Q: What does PBE give for Zr4PtPd3Ge4 (Pm)?
A: The average distance between Ge and its 9 nearest neighbours is 2.726 angstrom.